triclinic C13H14Br2 (space group P-1, #2); r2SCAN+rVV10; second-order elastic constant C24 -2.0 GPa; second-order elastic constant C25 -0.7 GPa; second-order elastic constant C26 3.1 GPa; second-order elastic constant C34 0.6 GPa; second-order elastic constant C35 -1.9 GPa; second-order elastic constant C36 -0.4 GPa
orthorhombic LaRuGa2 (space group Pnma, #62); r²SCAN; second-order elastic constant C44 60.9 GPa; second-order elastic constant C55 20.5 GPa; second-order elastic constant C66 60.2 GPa